Computed values

When Li migration by the vacancy mechanism in MoP (P-6m2) (on Mo's site, paired with a vacancy of Mo) is calculated with RPBE on r2SCAN geometries (remark: not checked against measurements; a structure wasn't relaxed in its final electronic state), the solute–vacancy binding energy (positive = attractive) is 0.13 eV.

We ran optB86b-vdW on r2SCAN geometries on Os migration by the vacancy mechanism in V2AlC (P63/mmc) (on Al's site, paired with a vacancy of Al) (remark: not checked against measurements) and found that its solute–vacancy binding energy (positive = attractive) is -0.02 eV.